Simulation summary

Formula  Case  Theory  Remark  Ground-state IAO charge of O [e]
SiO2 film on the Si(110) substrate  O atom (bonded to 2 Si at 1.61 to 1.67 Å with an angle of 137°; 3.3 Å from the defect's centre; 0.4 Å into the amorphous SiO2 from the interface) at a Si dangling bond (backed by three Si, a centre of the Pb family) (charge -1; 0.6 Å into the Si from the interface) in a stack  hybrid DFT (HSE06)  one small model of the interface  -0.90
Al2O3 on 4H-SiC(0001)  O atom (bonded to 3 Al at 1.74 to 1.84 Å; 4.1 Å into the amorphous Al2O3 from the interface at the C face (000-1) of 4H-SiC) in a stack  hybrid DFT (HSE06)  one small model of the interface  -0.90
SiO2/Si0.75Ge0.25(001) strained to Si  O atom (bonded to 2 Si at 1.64 to 1.65 Å with an angle of 152°; 1.5 Å from the defect's centre; 1.0 Å into the amorphous SiO2 from the interface) at a Ge vacancy (charge 0; 0.5 Å into the Si0.75Ge0.25 from the interface) in a stack  hybrid DFT (HSE06)  one small model of the interface; the alloy is an ordered stand-in; atoms move off their sites  -0.91
amorphous SiO2 with an amorphous HfO2 overlayer  O atom (bonded to 1 H at 0.97 Å, 1 Si at 1.71 Å and 1 Hf at 2.21 Å; bonded to the added H; 0.9 Å into the amorphous SiO2 from the interface) at interstitial H (charge +1; 1.7 Å into the amorphous SiO2 from the interface) in a stack  hybrid DFT (HSE06)  one small model of the interface  -0.79